DFT results

- SiH* dissociation to H* and Si* on the Pt(111) surface: harmonic transition-state theory on rev-vdW-DF2 (remark: this method missed its lab check on barriers) base-10 logarithm of the forward reaction rate constant in s⁻¹ at 200 °C 5.2, base-10 logarithm of the forward reaction rate constant in s⁻¹ at 300 °C 6.6, base-10 logarithm of the forward reaction rate constant in s⁻¹ at 400 °C 7.6, log10 of the reverse reaction rate per site in s⁻¹ at unit coverages and 300 °C 5.8
- the reaction Nb(CH3)3Cl2* → Nb(CH3)2Cl2* + CH3* on Si-terminated NbSi2(10-12) precovered with 7.8 Cl per nm², 1.53 nm² cell: harmonic transition-state theory on optB88-vdW//rev-vdW-DF2 (remark: the same calculation in rev-vdW-DF2 missed its lab check on clean surfaces' barriers; the surface itself rearranges; an adsorbed state may be short-lived; the layer has a lower arrangement that the search missed; DFT didn't follow the whole path; may be too fast, as any rise to the separated fragments isn't counted) base-10 logarithm of the forward reaction rate constant in s⁻¹ at 200 °C 4.6, base-10 logarithm of the forward reaction rate constant in s⁻¹ at 300 °C 5.9, base-10 logarithm of the forward reaction rate constant in s⁻¹ at 400 °C 6.8
- TaBr5(ads) → TaBr4(ads) + Br(ads) on Al-terminated Al3Ta(110), C2H5-precovered at 5.0 nm⁻², lateral cell area: 1.4 nm²: harmonic transition-state theory on optB88-vdW//rev-vdW-DF2 (remark: the same calculation in rev-vdW-DF2 missed its lab check on clean surfaces' barriers; the layer rearranges into a higher form than its reference, and a lower one may exist; may be too fast, as any rise to the separated fragments isn't counted) base-10 logarithm of the forward reaction rate constant in s⁻¹ at 200 °C 5.7, base-10 logarithm of the forward reaction rate constant in s⁻¹ at 300 °C 7.0, base-10 logarithm of the forward reaction rate constant in s⁻¹ at 400 °C 7.9, log10(reaction probability per collision from the gas) at 300 °C, site blocking by the layer ignored -4.6
- SiCl2F* → SiClF* + Cl* on the Si-terminated Mo5Si3(110) surface: harmonic transition-state theory on optB88-vdW//rev-vdW-DF2 (remark: the same calculation in rev-vdW-DF2 missed its lab check on barriers) base-10 logarithm of the forward reaction rate constant in s⁻¹ at 200 °C 9.5, base-10 logarithm of the forward reaction rate constant in s⁻¹ at 300 °C 10.1, base-10 logarithm of the forward reaction rate constant in s⁻¹ at 400 °C 10.6, log10 of the reverse reaction rate per site in s⁻¹ at unit coverages and 300 °C 3.6
- reaction MoH2Cp2* → MoH2(cyclo[CCHCHCHCH])(Cp)* + H* on Mo(110) precovered with 4.6 NH per nm², lateral cell area: 1.75 nm²: harmonic transition-state theory on rev-vdW-DF2 (remark: this method missed its lab check on clean surfaces' barriers; an adsorbate's ring lies on the surface, and has nearly left its metal; the barrier may be too high, as the path starts above the reactants' lowest state; may be too fast, as any rise to the separated fragments isn't counted) base-10 logarithm of the forward reaction rate constant in s⁻¹ at 200 °C 1.8, base-10 logarithm of the forward reaction rate constant in s⁻¹ at 300 °C 3.8, base-10 logarithm of the forward reaction rate constant in s⁻¹ at 400 °C 5.3
- reaction MoCl5* + SiI3* → MoCl4* + SiClI3* on hexagonal MoSi2(10-11) with Si termination: harmonic transition-state theory on rev-vdW-DF2 (remark: this method missed its lab check on barriers; the surface itself rearranges; an adsorbate has partly split; the path may rise further; a much lower path may exist; only an estimate, as no saddle converged) log10 of the forward reaction rate per site in s⁻¹ at unit coverages and 200 °C -5.7, log10 of the forward reaction rate per site in s⁻¹ at unit coverages and 300 °C -2.5, log10 of the forward reaction rate per site in s⁻¹ at unit coverages and 400 °C -0.2
- reaction Al(N(CH3)2)3* → Al(N(CH3)2)2* + N(CH3)2* on Al/Ni-terminated NiAl(110) precovered with 1.2 iPr-dad per nm², 1.64 nm² cell, iPr-dad: 1,4-diisopropyl-1,4-diazabutadiene: harmonic transition-state theory on RPBE//rev-vdW-DF2 (remark: may be too fast, as any rise to the separated fragments isn't counted; the reactant is unbound in this method, so this means little) base-10 logarithm of the forward reaction rate constant in s⁻¹ at 200 °C 2.8, base-10 logarithm of the forward reaction rate constant in s⁻¹ at 300 °C 4.6, base-10 logarithm of the forward reaction rate constant in s⁻¹ at 400 °C 5.9
- *ZrCl2 + *H → *ZrCl + *HCl on ZrAl3(110) (D0₂₃, Al-terminated): harmonic transition-state theory on rev-vdW-DF2 (remark: this method missed its lab check on barriers; a lower minimum lies just before the saddle) log10 of the forward reaction rate per site in s⁻¹ at unit coverages and 200 °C -7.5, log10 of the forward reaction rate per site in s⁻¹ at unit coverages and 300 °C -3.8, log10 of the forward reaction rate per site in s⁻¹ at unit coverages and 400 °C -1.2
- reaction Al(N(CH3)2)3* → Al(N(CH3)2)2* + N(CH3)2* on Al/Sc-terminated Al3Sc(111) precovered with 2.5 (Cp) per nm², lateral cell area: 2.03 nm²: harmonic transition-state theory on r2SCAN+rVV10//rev-vdW-DF2 (remark: the same calculation in rev-vdW-DF2 missed its lab check on clean surfaces' barriers; the surface itself rearranges; may be too fast, as any rise to the separated fragments isn't counted) base-10 logarithm of the forward reaction rate constant in s⁻¹ at 200 °C 4.7, base-10 logarithm of the forward reaction rate constant in s⁻¹ at 300 °C 6.2, base-10 logarithm of the forward reaction rate constant in s⁻¹ at 400 °C 7.3, log10(reaction probability per collision from the gas) at 300 °C, site blocking by the layer ignored -4.5
- surface step Si3H8* + F* → SiH3SiH2SiH2* + HF* on the Si-terminated (111) surface of C54 TiSi2 with 13.2 pre-adsorbed F per nm², lateral cell area: 1.36 nm²: harmonic transition-state theory on optB88-vdW//rev-vdW-DF2 (remark: the same calculation in rev-vdW-DF2 missed its lab check on clean surfaces' barriers; the surface itself rearranges; the layer rearranges into a lower form than its reference; it may split as it lands; the layer has a lower arrangement that the search missed; the barrier may be too high, as the path starts above the reactants' lowest state; the search may have missed a lower arrangement of the layer; may include a further rebuilding of the surface; the layer is metastable; may be too fast, as any rise to the separated fragments isn't counted) log10 of the forward reaction rate per site in s⁻¹ at unit coverages and 200 °C -16.1, log10 of the forward reaction rate per site in s⁻¹ at unit coverages and 300 °C -11.2, log10 of the forward reaction rate per site in s⁻¹ at unit coverages and 400 °C -7.8
- reaction SiH3N(CH3)2* → N(CH3)2* + SiH3* on Co/Si-terminated CoSi(100) precovered with 1.9 (EtCp) per nm², lateral cell area: 1.56 nm²: harmonic transition-state theory on rev-vdW-DF2 (remark: this method missed its lab check on clean surfaces' barriers; an adsorbed state may be short-lived; it may split as it lands; only an estimate, as no saddle converged; may be too fast, as any rise to the separated fragments isn't counted) base-10 logarithm of the forward reaction rate constant in s⁻¹ at 200 °C 5.1, base-10 logarithm of the forward reaction rate constant in s⁻¹ at 300 °C 6.6, base-10 logarithm of the forward reaction rate constant in s⁻¹ at 400 °C 7.6
- the reaction Ir(acac)3* + H* → Ir(acac)2* + Hacac* on Ir(100), Hacac: acetylacetone (enol), acac: acetylacetonate: harmonic transition-state theory on RPBE//rev-vdW-DF2 (remark: only an estimate, as no saddle converged) log10 of the forward reaction rate per site in s⁻¹ at unit coverages and 200 °C -10.0, log10 of the forward reaction rate per site in s⁻¹ at unit coverages and 300 °C -5.8, log10 of the forward reaction rate per site in s⁻¹ at unit coverages and 400 °C -2.9, log10 of the reverse reaction rate per site in s⁻¹ at unit coverages and 300 °C -15.5
- the reaction Ti(HN(CH3)2)CpN* → TiCpN* + HN(CH3)2* on N/Ti-terminated TiN(100): harmonic transition-state theory on r2SCAN+rVV10//rev-vdW-DF2 (remark: the same calculation in rev-vdW-DF2 missed its lab check on barriers) base-10 logarithm of the forward reaction rate constant in s⁻¹ at 200 °C 1.1, base-10 logarithm of the forward reaction rate constant in s⁻¹ at 300 °C 3.2, base-10 logarithm of the forward reaction rate constant in s⁻¹ at 400 °C 4.6
- reaction SiHI3* → SiHI2* + I* on Ni-terminated δ-Ni2Si(100) (axes b < a < c) precovered with 2.9 PF3 per nm², lateral cell area: 1.05 nm²: harmonic transition-state theory on RPBE//rev-vdW-DF2 (remark: the layer rearranges into a higher form than its reference, and a lower one may exist; an adsorbate has partly split; an adsorbed state may be short-lived) base-10 logarithm of the forward reaction rate constant in s⁻¹ at 200 °C 9.8, base-10 logarithm of the forward reaction rate constant in s⁻¹ at 300 °C 10.2, base-10 logarithm of the forward reaction rate constant in s⁻¹ at 400 °C 10.6
- surface step HfBr4* + SiCl3* → HfBr3* + SiBrCl3* at the Si-terminated (210) surface of HfSi (axes b < c < a): harmonic transition-state theory on optB88-vdW//rev-vdW-DF2 (remark: the same calculation in rev-vdW-DF2 missed its lab check on barriers; only an estimate, as no saddle converged) log10 of the forward reaction rate per site in s⁻¹ at unit coverages and 200 °C -9.9, log10 of the forward reaction rate per site in s⁻¹ at unit coverages and 300 °C -5.7, log10 of the forward reaction rate per site in s⁻¹ at unit coverages and 400 °C -2.8, log10 of the reverse reaction rate per site in s⁻¹ at unit coverages and 300 °C 13.1
- the reaction SiH3CH3* → CH3* + SiH3* on Ni/Si-terminated NiSi(111) precovered with 5.2 CH3 per nm², 1.16 nm² cell: harmonic transition-state theory on rev-vdW-DF2 (remark: this method missed its lab check on clean surfaces' barriers; the barrier may be too high, as the path starts above the reactants' lowest state; the layer rearranges into a higher form than its reference, and a lower one may exist) base-10 logarithm of the forward reaction rate constant in s⁻¹ at 200 °C -7.8, base-10 logarithm of the forward reaction rate constant in s⁻¹ at 300 °C -4.8, base-10 logarithm of the forward reaction rate constant in s⁻¹ at 400 °C -2.7, log10 of the reverse reaction rate per site in s⁻¹ at unit coverages and 300 °C 1.1, log10(reaction probability per collision from the gas) at 300 °C, site blocking by the layer ignored -17.4
- reaction Ta((CH3)3CN)(N(CH3)2)2N* + H* → Ta((CH3)3CN)(N(CH3)2)N* + HN(CH3)2* on N-terminated ε-TaN(10-11): harmonic transition-state theory on r2SCAN+rVV10//rev-vdW-DF2 (remark: the same calculation in rev-vdW-DF2 missed its lab check on barriers) log10 of the forward reaction rate per site in s⁻¹ at unit coverages and 200 °C -7.6, log10 of the forward reaction rate per site in s⁻¹ at unit coverages and 300 °C -4.2, log10 of the forward reaction rate per site in s⁻¹ at unit coverages and 400 °C -1.8, log10 of the reverse reaction rate per site in s⁻¹ at unit coverages and 300 °C -3.7
- Cl transfer to the surface (Si2Cl6* → SiCl2SiCl3* + Cl*) on the Si-terminated TaSi2(10-12) slab with a preadsorbed F layer of 15.7 atoms nm⁻², lateral cell area: 1.53 nm²: harmonic transition-state theory on optB88-vdW//rev-vdW-DF2 (remark: the same calculation in rev-vdW-DF2 missed its lab check on clean surfaces' barriers; the surface itself rearranges; the layer rearranges into a lower form than its reference; the layer has a lower arrangement that the search missed; the barrier may be far too high, as the path may not begin at the reactant's lowest pose; counts from the reactant's rearranged layer; the top may be too high, as its layer is in a higher form than the reactant's; the search may have missed a lower arrangement of the layer; may include a further rebuilding of the surface; no saddle was found on the path; may be too fast, as any rise to the separated fragments isn't counted) base-10 logarithm of the forward reaction rate constant in s⁻¹ at 200 °C -10.2, base-10 logarithm of the forward reaction rate constant in s⁻¹ at 300 °C -6.0, base-10 logarithm of the forward reaction rate constant in s⁻¹ at 400 °C -3.0
- bond-breaking step that turns adsorbed CH2CC into adsorbed CHCC plus hydrogen adatom on Hf/N-terminated HfN(100): harmonic transition-state theory on optB88-vdW//rev-vdW-DF2 (remark: the same calculation in rev-vdW-DF2 missed its lab check on barriers) base-10 logarithm of the forward reaction rate constant in s⁻¹ at 200 °C 1.4, base-10 logarithm of the forward reaction rate constant in s⁻¹ at 300 °C 3.4, base-10 logarithm of the forward reaction rate constant in s⁻¹ at 400 °C 4.9, log10 of the reverse reaction rate per site in s⁻¹ at unit coverages and 300 °C 4.8
- surface reaction SiH2I2* → SiH2I* + I* on CsCl-type RuSi (110), Ru/Si-terminated, carrying 12.3 O per nm² beforehand, lateral cell area: 0.97 nm²: harmonic transition-state theory on rev-vdW-DF2 (remark: this method missed its lab check on clean surfaces' barriers; the surface itself rearranges; the layer rearranges into a lower form than its reference; it may split as it lands; the layer has a lower arrangement that the search missed; counts from the reactant's rearranged layer; the search may have missed a lower arrangement of the layer; may include a further rebuilding of the surface) base-10 logarithm of the forward reaction rate constant in s⁻¹ at 200 °C -2.1, base-10 logarithm of the forward reaction rate constant in s⁻¹ at 300 °C 0.5, base-10 logarithm of the forward reaction rate constant in s⁻¹ at 400 °C 2.4
- reaction ScCl3* + SiCl3* → ScCl2* + SiCl4* on Sc/Si-terminated ScSi(010) (axes c < a < b): harmonic transition-state theory on r2SCAN+rVV10//rev-vdW-DF2 (remark: the same calculation in rev-vdW-DF2 missed its lab check on barriers; only an estimate, as no saddle converged; a reactant or product has no intact minimum; further bonds break past the saddle) log10 of the forward reaction rate per site in s⁻¹ at unit coverages and 200 °C -31.7, log10 of the forward reaction rate per site in s⁻¹ at unit coverages and 300 °C -23.6, log10 of the forward reaction rate per site in s⁻¹ at unit coverages and 400 °C -17.9
- reaction Ru(C2H5)Cp(CO)2* → Ru(C2H5)(CO)2* + (Cp)* on Ru(10-11): harmonic transition-state theory on r2SCAN+rVV10//rev-vdW-DF2 (remark: the same calculation in rev-vdW-DF2 missed its lab check on barriers; DFT didn't follow the whole path) base-10 logarithm of the forward reaction rate constant in s⁻¹ at 200 °C 10.5, base-10 logarithm of the forward reaction rate constant in s⁻¹ at 300 °C 11.0, base-10 logarithm of the forward reaction rate constant in s⁻¹ at 400 °C 11.3, log10 of the reverse reaction rate per site in s⁻¹ at unit coverages and 300 °C -5.1, log10 γ at 300 °C, γ = reaction probability per gas-surface collision 0.0
- copper–ligand dissociation step Cu(CH3C(CH2)CH3)* → Cu* + CH3C(CH2)CH3* on the Al/Cu-terminated θ-CuAl2(101) slab: harmonic transition-state theory on optB88-vdW//rev-vdW-DF2 (remark: the same calculation in rev-vdW-DF2 missed its lab check on barriers) base-10 logarithm of the forward reaction rate constant in s⁻¹ at 200 °C 6.9, base-10 logarithm of the forward reaction rate constant in s⁻¹ at 300 °C 7.8, base-10 logarithm of the forward reaction rate constant in s⁻¹ at 400 °C 8.4, log10 of the reverse reaction rate per site in s⁻¹ at unit coverages and 300 °C 8.5
- CH3CCHCCH2* → CH3CCHCCH* + H* on the Al-terminated Ni2Al3(10-11) surface: harmonic transition-state theory on RPBE//rev-vdW-DF2 base-10 logarithm of the forward reaction rate constant in s⁻¹ at 200 °C 1.6, base-10 logarithm of the forward reaction rate constant in s⁻¹ at 300 °C 3.7, base-10 logarithm of the forward reaction rate constant in s⁻¹ at 400 °C 5.2, log10 of the reverse reaction rate per site in s⁻¹ at unit coverages and 300 °C 2.3